Computed values

orthorhombic LaMn2Ni3 (Cmmm, No. 65), (201) surface plane | r2SCAN meta-GGA | surface energy: 1.51 J/m2
cubic Os2HfSn (Fm-3m, No. 225), (331) surface plane | r2SCAN+rVV10 | surface energy: 2.91 J/m2
CuBe2AlTe4 (Pmn21), (110) surface | r2SCAN+rVV10 | surface energy: 0.42 J/m2
hexagonal MnRu3 (P63/mmc, No. 194), (0001) surface plane | r2SCAN meta-GGA | surface energy: 2.41 J/m2
ZnSnSbP (Cc), (11-1) surface | r2SCAN+rVV10 | surface energy: 0.74 J/m2
trigonal BiTe2 (P-3m1, No. 164), (10-10) surface plane | rev-vdW-DF2 | surface energy: 0.33 J/m2
cubic Hf3Ti3Os8Sn2 (Pm-3m, No. 221), (211) surface plane | r2SCAN+rVV10 | surface energy: 3.19 J/m2
Pd5B2 (C2/c), (201) surface | r2SCAN meta-GGA | surface energy: 1.69 J/m2
monoclinic Cs2NdScS4 (P2/c, No. 13), (121) surface plane | r2SCAN+rVV10 | surface energy: 0.42 J/m2
orthorhombic HgAlSiAs3 (C222, No. 21), (001) surface plane | r2SCAN+rVV10 (remark: may be polar) | surface energy: 1.00 J/m2
monoclinic SbAs3O9 (P21/c, No. 14), (001) surface plane | r2SCAN meta-GGA | surface energy: 0.40 J/m2
orthorhombic Ba2Ga2Se5 (Pbca, No. 61), (012) surface plane | r2SCAN+rVV10 | surface energy: 0.59 J/m2
hexagonal KCo2Al9 (P6/mmm, No. 191), (11-20) surface plane, nonmagnetic calculation | r2SCAN meta-GGA | surface energy: 1.37 J/m2
orthorhombic PdPtCdBi (Cmcm, No. 63), (111) surface plane | r2SCAN meta-GGA (remark: perhaps lowered by a distortion) | surface energy: 0.87 J/m2
tetragonal ordered WGe1.5Si0.5 (P-4m2, No. 115), (101) surface plane | r2SCAN meta-GGA | surface energy: 1.96 J/m2
rhombohedral Ta3Au2C2 (R-3m, No. 166), (0001) surface plane | r2SCAN meta-GGA | surface energy: 1.14 J/m2
monoclinic double perovskite Sr2SmNbO6, (11-1) surface plane | r2SCAN meta-GGA | surface energy: 1.10 J/m2
triclinic LiMgZn12AlGeF32 (P1, No. 1), (010) surface plane | r2SCAN+rVV10 | surface energy: 0.61 J/m2
hexagonal Hf2SbN (P63/mmc, No. 194), (10-12) surface plane | r2SCAN meta-GGA | surface energy: 1.13 J/m2
monoclinic SnCl4 (P21/c, No. 14), (10-2) surface plane | r2SCAN+rVV10 | surface energy: 0.10 J/m2
Li12Mg3Hf2Zr7N18 (C2/m), (11-1) surface | r2SCAN meta-GGA | surface energy: 2.03 J/m2
orthorhombic AgInGeS4 (Pna21, No. 33), (001) surface plane | r2SCAN meta-GGA | surface energy: 0.44 J/m2
hexagonal Cs2B3C13 (P6/mmm, No. 191), (0001) surface plane | r2SCAN meta-GGA | surface energy: 0.33 J/m2
Li3Sb(OH)6Cl2 (C2), (110) surface | r2SCAN+rVV10 | surface energy: 0.29 J/m2